Computed values

Within BEEF-vdW, Ca3SbBrCl2 in P4/mmm (remark: without LO-TO splitting) is found to have a highest optical phonon frequency at Γ of 243 1/cm.

Within Stillinger-Weber (force field), HgCd<sub>2</sub>S<sub>2</sub>Te in Imm2 (remark: without LO-TO splitting) is found to have a highest optical phonon frequency at Γ of 363 1/cm.